| Formula | Space group | System | Theory | Remark | Result |
|---|---|---|---|---|---|
| Au₄BaAs₂ | C2/m | (100) surface, film 8.0 angstroms in thickness | DFT (PBEsol) | - | work function 4.42 eV |
| Nb₂PdSe₆ | C2/m | V(Se)[0] center (site 2 of 3), calculated in a cell of 27 atoms | rVV10 | - | density of states within about 0.4 eV of the Fermi level 0.299 states/eV per atom |
| RuMn₄W | F4̄3m | Hf(W) center, 1/4 substitution | r2SCAN+rVV10 | doubtful: the average over energy may be far from the value at the Fermi level itself, and can even change the other way | density of states within about 0.4 eV of the Fermi level 1.062 states/eV per atom |
| AuInBi | P3m1 | Ga substituting for In (site 1 of 3), 1 in 12 | HSE06 hybrid DFT | - | density of states within about 0.4 eV of the Fermi level 0.351 states/eV per atom |
| Fe₄VTa | F4̄3m | - | PBEsol+DMFT | - | largest lasting moment of a d shell in the paramagnet 0.563 μB; largest instantaneous moment of a d shell 1.959 μB |
| Cd3Zn4S7 | Cm | neutral Zn vacancy (site 2 of 4), 28-atom cell | DD-RSH-CAM | doubtful | net spin moment of the cell 2 μB |
| lithium zirconate (Li₂ZrO₃) | Cmmm | (100) surface, film 10.5 angstroms in thickness | HSE06 hybrid DFT | - | ionization energy 5.99 eV |
| RuBaAs | P4/nmm | - | HSE06 hybrid DFT | - | computed band gap 0.00 eV |
| InZnNi₄Hf₂ | - | (101̄0)-oriented slab, thickness t ≈ 7 Å | vdW-DF-cx | - | density of states within about 0.2 eV of the Fermi level 0.596 states/eV per atom |
| MoW₂Nb₃ | P4mm | (110) surface, film 6.8 angstroms in thickness | HSE06 hybrid DFT | - | work function 4.69 eV |
| NiHf₆Te₂ | P31m | V(Hf)[0] center (11-fold site), 27-atom supercell, elemental reference states | r2SCAN meta-GGA | - | formation energy 1.35 eV |
| cubic potassium hexafluorogermanate | - | (110) surface, film 8.7 angstroms in thickness | HSE06 hybrid DFT | - | mean distance to the nearest neighbour 2.027 Å; distance between the film's outermost nuclei 8.212 Å; shortest distance between two atoms 1.781 Å |